Calculated properties

We ran HSE06 on rhombohedral CsAg2YCl6 (R-3) and found that its formation energy from the elements is -1.71 eV per atom.